{"formula": "C2H5 adsorbed on the Pt(111) surface", "xc": "optB88-vdW//rev-vdW-DF2", "remark": "the same calculation in rev-vdW-DF2 missed its lab check", "formation energy (against CH4(g) and H2(g)) [eV]": 0.65}
{"formula": "O vacancy near the interface of orthorhombic Hf0.5Zr0.5O2(100) on amorphous SiO2", "case": "3.0 Å into the amorphous SiO2 from interface 1, at a site bonded to 2 Si, Fermi level at the VBM of orthorhombic Hf0.5Zr0.5O2, against O2 molecules", "xc": "r²SCAN", "remark": "one site in one model; not checked against measurements", "formation energy (charge +2) [eV]": 2.52, "formation energy (charge +1) [eV]": 4.41, "formation energy (charge 0) [eV]": 5.63}